DFT results

r²SCAN run on amorphous Ga-Zn oxide (Ga:Zn = 5:1), Ga atom (bonded to 5 O; 3.70 Å from the defect) at an O vacancy (charge 0; the missing O was bonded to 2 Ga and 1 Zn; nearest metals Ga at 1.6 Å, Ga at 1.6 Å, Zn at 2.3 Å, Ga at 2.9 Å and Ga at 3.2 Å) (remark: such values missed their lab check; a learned potential made the glass) finished: ⁷¹Ga NMR quadrupolar coupling parameter C_Q = 8.6 MHz, EFG asymmetry parameter η = 0.84
r²SCAN run on amorphous Ga-Zn oxide (Ga:Zn = 2:1), Ga atom (bonded to 4 O; 4.00 Å from the defect) at an O vacancy holding one H (charge +1; as H on metal; the missing O was bonded to 2 Ga and 2 Zn; nearest metals Ga at 2.2 Å, Zn at 2.4 Å, Ga at 2.4 Å, Zn at 2.6 Å and Ga at 3.5 Å) (remark: such values missed their lab check; a learned potential made the glass) finished: ⁷¹Ga NMR quadrupolar coupling parameter C_Q = -15.1 MHz, EFG asymmetry parameter η = 0.69
LAK on r2SCAN geometries run on amorphous mixed oxide of indium, gallium and zinc in the atomic proportions 2:3:1, Ga atom (bonded to 4 O at 1.80 to 1.85 Å), undefected host, quenched structure no. 4 (remark: such values missed their lab check; a learned potential made the glass) finished: ⁷¹Ga NMR quadrupolar coupling parameter C_Q = -9.9 MHz
LAK on r2SCAN geometries run on amorphous mixed oxide of indium, gallium and zinc in the atomic proportions 1:3:2, Ga atom (bonded to 4 O; 3.44 Å from the defect) at an O vacancy holding one H (charge -1; as H on metal; the missing O was bonded to 2 In, 1 Ga and 1 Zn; nearest metals Ga at 2.1 Å, In at 2.2 Å, Zn at 2.2 Å, In at 2.4 Å and Zn at 3.2 Å) (remark: such values missed their lab check; a learned potential made the glass; it may ionize in a larger cell; metals trap two of the electrons, and in HSE06 such forms are almost never as stable as charge +1) finished: ⁷¹Ga NMR quadrupolar coupling parameter C_Q = 14.2 MHz
LAK on r2SCAN geometries run on amorphous mixed oxide of indium, gallium and zinc in the atomic proportions 2:1:3, Ga atom (neighbours O at 1.82, 1.82, 1.87 and 1.91 Å; nearest metal Ga at 2.89 Å; 2.25 Å from the defect) at interstitial H (charge +1; as a hydroxyl; nearest metals Ga at 2.2 Å, Zn at 2.4 Å, Zn at 2.6 Å, Ga at 2.9 Å and In at 2.9 Å) (remark: such values missed their lab check; a learned potential made the glass) finished: ⁷¹Ga NMR quadrupolar coupling parameter C_Q = -20.3 MHz, EFG asymmetry parameter η = 0.24
HSE06 on r2SCAN geometries run on amorphous In-Ga-O with In:Ga = 1:2, Ga atom (neighbours O at 1.78, 1.90 and 1.97 Å; H at 1.54 Å; nearest metal Ga at 2.94 Å; 1.54 Å from the defect) at an O vacancy with one H 4.3 Å away (charge +1; as H on metal; the missing O was bonded to 1 In and 2 Ga; the metals nearest to the vacant site are Ga at 1.9 Å, In at 2.0 Å, Ga at 2.3 Å, In at 2.9 Å and Ga at 3.5 Å) (remark: such values missed their lab check; a learned potential made the glass) finished: ⁷¹Ga NMR quadrupolar coupling parameter C_Q = -32.0 MHz, EFG asymmetry parameter η = 0.76
LAK on r2SCAN geometries run on amorphous mixed oxide of indium, gallium and zinc in the atomic proportions 3:2:1, Ga atom (bonded to 4 O; 2.96 Å from the defect) at an O vacancy with one H 2.8 Å away (charge -1; as H on metal; the missing O was bonded to 4 In; the metals nearest to the vacant site are In at 1.7 Å, In at 2.0 Å, In at 2.2 Å, In at 2.4 Å and Ga at 3.4 Å) (remark: such values missed their lab check; a learned potential made the glass; it may ionize in a larger cell; metals trap two of the electrons, and in HSE06 such forms are almost never as stable as charge +1) finished: ⁷¹Ga NMR quadrupolar coupling parameter C_Q = 16.7 MHz
LAK on r2SCAN geometries run on amorphous In-Ga-O with In:Ga = 1:1, Ga atom (bonded to 4 O; 2.99 Å from the defect) at interstitial H (charge -1; as H on metal; nearest metals Ga at 1.7 Å, In at 1.9 Å, Ga at 2.9 Å, Ga at 3.0 Å and In at 3.5 Å) (remark: such values missed their lab check; a learned potential made the glass; usually not the lowest form at this charge) finished: ⁷¹Ga NMR quadrupolar coupling parameter C_Q = 24.4 MHz
LAK on r2SCAN geometries run on amorphous In-Ga-O with In:Ga = 1:5, Ga atom (bonded to 4 O; 3.44 Å from the defect) at an O vacancy holding one H (charge +1; as H on metal; the missing O was bonded to 3 Ga; nearest metals Ga at 1.7 Å, Ga at 2.1 Å, Ga at 2.2 Å, Ga at 3.4 Å and Ga at 3.6 Å) (remark: such values missed their lab check; a learned potential made the glass; the structure isn't a minimum in HSE06) finished: ⁷¹Ga NMR quadrupolar coupling parameter C_Q = 18.6 MHz
LAK on r2SCAN geometries run on amorphous mixed oxide of indium, gallium and zinc in the atomic proportions 1:4:1, Ga atom (bonded to 4 O; 2.94 Å from the defect) at an O vacancy holding two H (charge 0; as two H on metals; the missing O was bonded to 1 In, 1 Ga and 2 Zn; nearest metals Zn at 1.9 Å, Zn at 2.0 Å, In at 2.2 Å, Ga at 2.3 Å and Ga at 3.6 Å) (remark: such values missed their lab check; a learned potential made the glass; includes a lasting rearrangement of the glass; the sign means little, as η is near 1) finished: ⁷¹Ga NMR quadrupolar coupling parameter C_Q = -19.3 MHz
r2SCAN with semicore states run on amorphous Ga-Zn oxide (Ga:Zn = 1:1), Ga atom (bonded to 5 O at 1.88 to 2.18 Å), defect-free, quenched sample 3 (remark: such values missed their lab check; a learned potential made the glass) finished: ⁷¹Ga NMR quadrupolar coupling parameter C_Q = 33.9 MHz
r2SCAN with semicore states run on amorphous In-Ga oxide (In:Ga = 2:1), Ga atom (bonded to 5 O at 1.84 to 2.16 Å), defect-free, quenched sample 6 (remark: such values missed their lab check; a learned potential made the glass) finished: ⁷¹Ga NMR quadrupolar coupling parameter C_Q = 18.1 MHz